{"compound": "pristine Mo(110)", "system": "reaction Mo(NMe2)4 → C8H23MoN4* + H* (by C-H scission; Mo(NMe2)4 = tetrakis(dimethylamido)molybdenum) at a full inhibitor layer of acetic acid (bound by AcOH → C2H3O* + O* + ½ H2; 3.9 per nm²), 1.54 nm² cell, gas at 10 Pa", "method": "transition-state theory on rev-vdW-DF2//r2SCAN+rVV10", "remark": "not checked against measurements; an unconfirmed saddle; the adsorbed precursor is ionized, so this holds only at about one per cell; with estimated vibrations", "Arrhenius activation energy for reaction from the adsorbed state (250 °C) [eV]": 1.15, "log10 k_fwd (k_fwd in s⁻¹, adsorbed reactant) at 250 °C": -1.6}
{"compound": "amorphous Ta2O5 with 4.7 OH per nm²", "system": "reaction O-H* + MoCl5 → O-MoCl4* + HCl at a full inhibitor layer of acetylacetone (enol) (bound by Hacac + OH* → C5H7O2* + H2O; 3.1 per nm²), less one molecule per cell,, 1.27 nm² cell, gas at 10 Pa", "method": "transition-state theory on r2SCAN+rVV10", "remark": "not checked against measurements; one patch of a glass that a learned potential made; the slab has a lower form; with estimated vibrations", "Arrhenius activation energy for reaction from the adsorbed state (400 °C) [eV]": 0.67, "log10 of the prefactor of the reaction from the adsorbed state in s⁻¹ at 400 °C": 13.2, "log10 k_fwd (k_fwd in s⁻¹, adsorbed reactant) at 400 °C": 8.2, "log10 of the rate constant of the reverse reaction in s⁻¹ at 400 °C": 6.6, "base-10 logarithm of the reactive sticking coefficient, 400 °C": 0.0}